DFT results

Q: What does r2SCAN, against HSE06's band edges give for the P_i defect in ferroelectric orthorhombic hafnium dioxide?
A: The donor ionisation energy (EC − ED) is 2.36 eV, the acceptor transition level relative to the valence band maximum is 3.72 eV and the deepest defect level measured from the nearest band edge is 2.65 eV.

Task: estimate the r2SCAN+rVV10, against HSE06's band edges result for the P_S defect in tetragonal BaNd2S4 (I-42d) (remark: 4f levels left out).
Answer: donor ionisation energy (EC − ED) 1.39 eV, dopant acceptor ionization energy EA − EV 1.37 eV and deepest defect level measured from the nearest band edge 1.37 eV

Q: What does r2SCAN, against HSE06's band edges give for Sn on Bi's site in Bi2SiO5 (Cmc21)?
A: The donor ionisation energy (EC − ED) is 1.81 eV, the acceptor transition level relative to the valence band maximum is 2.21 eV and the deepest defect level measured from the nearest band edge is 1.81 eV.

Task: estimate the a hydrogen-like model (on r2SCAN's band mass) result for interstitial Li in PbS2 (I4/mcm) (remark: a hydrogen-like estimate).
Answer: donor ionisation energy (EC − ED) 0.00 eV and deepest defect level measured from the nearest band edge 0.00 eV

Task: estimate the r2SCAN, against HSE06's band edges result for the Tl_Mg defect in zincblende magnesium sulphide.
Answer: donor ionisation energy (EC − ED) 1.94 eV, acceptor transition level relative to the valence band maximum 3.15 eV, deepest defect level measured from the nearest band edge 1.94 eV, defect emission peak energy 1.84 eV and classical capture barrier 1.13 eV

Q: What does r2SCAN, against HSE06's band edges give for the O_i defect in α-PbO2-type magnesium fluoride?
A: The donor ionisation energy (EC − ED) is 7.89 eV, the acceptor transition level relative to the valence band maximum is 4.98 eV and the deepest defect level measured from the nearest band edge is 4.68 eV.

Task: estimate the r2SCAN, against HSE06's band edges result for Fe on Sn's site in Bi12SnO20 (I23).
Answer: donor ionisation energy (EC − ED) 2.22 eV, acceptor transition level relative to the valence band maximum 1.30 eV, deepest defect level measured from the nearest band edge 1.30 eV and defect emission peak energy 1.13 eV

Task: estimate the r2SCAN, against HSE06's band edges result for the F_i defect in trigonal Mg2O3Zn (P-3m1).
Answer: donor ionisation energy (EC − ED) 2.28 eV, acceptor transition level relative to the valence band maximum 2.69 eV and deepest defect level measured from the nearest band edge 2.28 eV